Simulation summary

[r²SCAN] Sc3ZrC3N [Pm-3m]: formation enthalpy = -0.90 eV atom⁻¹
[HSE] Mn3O8Ta [#1]: calculated band gap E_g = 2.15 eV
[GGA-PBEsol] B6Be12Si [#156]: net magnetic moment μ = 0.00 Bohr magnetons per atom
[Boltzmann equation in the hybrid HSE06] B2O6ThV [#148], temperature: 300, grain: 50 (remark: without scattering by spins): HSE06-BTE ⟨κ_l⟩ at 300 K = 3.97 W/m-K, lattice thermal conductivity along the least conductive direction at 300 K (BTE, HSE06) = 3.85 W/m-K, κ_L,max/κ_L,min at 300 K (HSE06, BTE) = 1.05, average lattice thermal conductivity at 300 K for a grain size of 50 nm (HSE06) = 2.4 W/m-K
[r2SCAN+U] beta-FeO4S: modulus of elasticity in shear = 40 GPa, elastic modulus = 102 GPa
[r²SCAN] Mo2Ta [#123]: mass density = 12.66 g/cm3, ΔE vs. competing phases = 19 meV atom⁻¹, cohesive energy per atom = 6.57 eV atom⁻¹, DOS(E_F) = 0.44 per eV per atom
[HSE] AsIZn2 [#122]: calculated band gap E_g = 2.24 eV
[r²SCAN] CaCo2O4 [Cmcm] (remark: the magnetic order is undecided): net magnetic moment μ = 0.00 Bohr magnetons per atom
[GGA-PBEsol] Co2FeMn [#225]: ρ_el-ph (T = 300 K, lowest-resistivity direction) = 12.72 μΩ-cm, average phonon-limited current spin polarization = 5 %, magnitude of the mean phonon-limited current spin polarization = 5 %, phonon-limited current spin polarization P, maximized over direction = 5 %
[r2SCAN+rVV10] B14H2N14Na2O5P2 [#2]: volume per atom = 10.3 Å^3/atom
[r2SCAN+rVV10] PbPtO2 [Imma]: net magnetic moment μ = 0.00 Bohr magnetons per atom
[r2SCAN+rVV10] ordered Hg0.25Cd0.75Se [#215]: mass density = 6.21 g/cm3, ΔE vs. competing phases = 9 meV atom⁻¹, cohesive energy per atom = 2.54 eV atom⁻¹
[HSE] GeO6TeZn [#102], temperature: 300: phonon thermal conductivity in the direction of highest conductivity at 300 K from HSE06 Boltzmann transport calculations = 16.59 W/m-K, orientation-averaged phonon thermal conductivity at 300 K excluding phonon-isotope scattering (BTE with the HSE06 hybrid functional) = 16.19 W/m-K, fractional four-phonon scattering rate Γ_4/Γ_tot of heat-carrying phonons at 300 K from the HSE06 Boltzmann transport equation (BTE) = 5.1 %, MFP below which phonons contribute 50% of κ_lat at 300 K (HSE06, BTE) = 70.5 nm, κ_L along a at 300 K (HSE06, BTE) = 15.26 W/m-K, BTE-calculated LTC along the b axis at 300 K using HSE06 = 15.26 W/m-K
[r²SCAN] CHf3KN4Y [#166]: net magnetic moment μ = 0.00 Bohr magnetons per atom
[r²SCAN] Li4Si2H [Cmmm]: mass density = 1.55 g/cm3, ΔE vs. competing phases = -3 meV atom⁻¹, cohesive energy per atom = 2.88 eV atom⁻¹, DOS(E_F) = 0.08 per eV per atom
[r²SCAN] Al3B8 [Cmmm]: mass density = 2.85 g/cm3, cohesive energy per atom = 5.49 eV atom⁻¹, DOS(E_F) = 0.173 per eV per atom